Task: estimate the r2SCAN ΔSCF on r2SCAN+rVV10 geometries result for a C atom (in C6H14NSi; bonded to 2 H and 2 C; one of 2 alike) of the adsorbed product of the step O-H* + SiMe3(NC4H8) → O-SiMe2(NC4H8)* + CH4 on amorphous SiO2 with 4.1 OH groups/nm² (areal coverage of 0.69 per square nanometer) (remark: not checked against measurements; one small patch, and a learned potential made the glass; the surface is metastable, as it has a lower form; the product may have lower forms).
Answer: core-level C 1s binding-energy shift (relative to C bonded to 2 H and 2 C in gaseous SiMe3(NC4H8)) -0.09 eV

Task: estimate the PBE0-D3(BJ)//ωB97X-D3(BJ) result for the gas-phase dissociation CoCp(chd) → CoCp + chd (chd: 1,3-cyclohexadiene) (remark: not checked against measurements).
Answer: dissociation energy at 0 K 2.38 eV

Q: What does ωB97X-D3(BJ) give for the transition structure for RhH(SH)Cl(CO) formation from RhCl(CO) and H2S by gas-phase oxidative addition (along the triplet reaction coordinate)?
A: The imaginary frequency magnitude is 603 cm⁻¹, the net charge of the first reactant fragment from Hirshfeld population analysis is 0.02 e and the excess of spin-up over spin-down electrons on the first reactant's atoms is 1.60.

Task: estimate the DD-PBE0 on HSE06 geometries result for O on P's site next to a vacancy of Ga in zinc-blende GaP in F-43m (charge 0, spin 1, about C3v symmetry, nucleus: Ga with 4 P at 2.34 to 2.37 Å, 2.34 Å from the atom with the most spin, mean of 3 alike).
Answer: integrated spin magnetization in the atom's Voronoi volume 0.007 electrons

Task: estimate the rev-vdW-DF2 result for the band of the Ga-O stretch of O bonded to Ga and Si (mixed with the Si-O stretch of O bonded to Ga and Si; symmetric Si-C stretch of CH3 bonded to Si; one mode per cell) at the reacting site after the step O-H* + SiMe3(NMe2) → O-SiMe3* + HNMe2 on amorphous InGaZnO4 with 6.9 OH per nm² (1.2 nm² cell) (remark: such values missed their lab check in r2SCAN+rVV10; one small patch, and a learned potential made the glass; the product may have lower forms).
Answer: harmonic vibrational frequency 495 cm⁻¹

Task: estimate the optB86b-vdW on r2SCAN geometries result for vacancy-assisted Ti migration in NbB2 in P6/mmm (occupying the Nb lattice site, associated with a missing Nb atom) (remark: not checked against measurements).
Answer: solute–vacancy binding energy (positive = attractive) 0.00 eV

Task: estimate the harmonic transition-state theory on r2SCAN+rVV10//rev-vdW-DF2 result for the reaction Ni(acac)* → Ni(CH3C(O)CHC(CH2)O)* + H* on Al-terminated Ni2Al3(10-11) (acac: acetylacetonate) (remark: the same calculation in rev-vdW-DF2 missed its lab check on barriers; the barrier may be too low, as DFT didn't follow the whole path).
Answer: log10 k_fwd (s⁻¹) at 200 °C 10.3, log10 k_fwd (s⁻¹) at 300 °C 10.7, log10 k_fwd (s⁻¹) at 400 °C 10.9 and log10 of the reverse reaction rate per site in s⁻¹ at unit coverages and 300 °C 9.8

Q: What does HSE06 give for a Pt–Li defect pair (Pt_Si–Li_i) in diamond cubic Si (spin magnetic moments of 0 and 1 μB in charge states +1 and 0, respectively) (remark: the spin is unsure; such energies were too low in their lab check)?
A: The classical (Franck-Condon) emission energy for radiative electron capture at charge +1 is 0.54 eV, the vertical photoionization energy for electron emission from charge state 0 is 0.74 eV, the vertical emission energy for radiative capture of a hole by the defect in charge state 0 is 0.40 eV and the E_abs for hole photoemission to the valence band from q = +1 (vertical) is 0.60 eV.

Q: What does LDA on r2SCAN+rVV10 geometries give for an MFM capacitor at V = 0 (film: Pca21 Hf0.5Zr0.5O2 (001), both electrodes: W (110)) (t = 8 cation layers, cation-ordered, W (bcc) strained to lattice-match the film, abrupt monodomain model, P = 0 for cubic fluorite, upper interface with Sc on every outermost cation site and 1/2 V_O per site, P down (away from the upper interface)) (remark: not checked against measurements)?
A: The E_z in the film (+z along the out-of-plane polarization) is -1.9 MV/cm.

Task: estimate the r2SCAN+rVV10 result for the reaction Al-O + HCl → Al-Cl + H-O of one molecule with one Al-O bond in Al2SiO5 with an amorphous structure (one bond chosen for a low-lying TS, d(Al–O) = 1.92 Å, ∠Al–O–Al = 124° and 127° from this bond, 5 O on the attacked Al, 3 Al on the leaving O) (remark: not checked against measurements; a learned potential made the glass; the search is unsure in glasses with a metal).
Answer: energy of the molecular precursor state relative to the gas-phase molecule plus the empty glass -0.65 eV

Task: estimate the r2SCAN ΔSCF on r2SCAN+rVV10 geometries result for a surface Cu atom (bonded to 8 Cu, and to Si of the adsorbate; level with the adsorbate-free surface's top heavy atom) beside reacted SiH3(NiPr2) (split into C6H16NSi (on Cu) and H (on Cu)) on clean (100) surface of copper (areal coverage of 0.99 per square nanometer) (remark: its lab check passed, but had no case like this; other products may be lower).
Answer: binding energy of the Cu 2p3/2 photoemission line (zero at the Fermi level, calibrated using one measured line) 932.82 eV, Cu 2p3/2 BE shift from the substrate signal 0.02 eV, Cu 2p3/2 core-level shift excluding final-state screening, relative to the same line of the substrate -0.09 eV and Cu 2p3/2 XPS shift due to final-state effects, measured from the substrate's own peak 0.11 eV

Task: estimate the ωB97M-V/SMD//B3LYP-D4 result for the intermediate in the aqueous cleavage of the Al-N bond of Al(NH2)2(NH3)-NHAl(NH2)2(NH3) (a cluster model of AlN) by H2O2 (keeping its O-O bond) (3 further explicit waters, etchant at 1 mol/L, a path on which the metal first binds the new group; at this point: with the bond whole and a new group other than water on the metal).
Answer: Wiberg bond index of the Al–N bond to the leaving group 0.41, partial charge on the central Al from IAO population analysis 1.35 e and IAO charge on the leaving N -0.99 e

Q: What does HSE06 give for an Al–B defect pair (Al_Si–B_C) in 4H-SiC (4H polytype, charge -1, spin 1/2, on the hexagonal site of Si and the quasi-cubic site of C, about Cs symmetry, nucleus: Al with 3 C at 1.96 Å and 1 B at 2.12 Å, part of the defect, 2.12 Å from the atom with the most spin)?
A: The ²⁷Al C_Q is 10.9 MHz, the η_Q is 0.04, the integrated spin magnetization in the atom's Voronoi volume is 0.146 electrons, the PAW-sphere s spin population of the atom is 0.010 electrons, the PAW-sphere p spin population of the atom is 0.069 electrons and the d-orbital spin population in the atom's PAW sphere is 0.015 electrons.

Q: What does r2SCAN+rVV10//rev-vdW-DF2 give for AlH(CH3)2* → Al(CH3)2* + H* on Al-terminated RuAl(100) with 2.5 EtCp nm⁻² preadsorbed (slab area 1.61 × 10⁻¹⁴ cm² per cell) (remark: the same calculation in rev-vdW-DF2 missed its lab check on clean surfaces' barriers; the layer rearranges into a higher form than its reference, and a lower one may exist; the search may have missed a lower arrangement of the layer)?
A: The forward activation barrier from the adsorbed reactant is 1.62 eV and the saddle-point energy with respect to the gaseous reactant is 0.07 eV.

Q: What does DD-PBE0 on HSE06 geometries give for a Ba–vacancy defect pair (Ba_Hf–V_O) in monoclinic HfO2 in P21/c (charge +1, spin 1/2, on the O site with 3 Hf at a mean 2.08 Å, about C1 symmetry, nucleus: Hf with 7 O at 2.05 to 2.26 Å, 2.25 Å from the atom with the most spin) (remark: this charge is never the stable one)?
A: The integrated spin magnetization in the atom's Voronoi volume is -0.007 electrons.

Task: estimate the r2SCAN ΔSCF on r2SCAN+rVV10 geometries result for a C atom (bonded to 3 H and Si; C-Si 1.85 Å; one of 2 alike) of intact adsorbed SiMe3(OMe) on pristine (0001) facet of α-phase Al2O3 (areal coverage of 0.73 per square nanometer) (remark: not checked against measurements; at best metastable, as a reacted form is lower).
Answer: C 1s CLS relative to the C bound to 3 H and Si in gas-phase SiMe3(OMe) -0.29 eV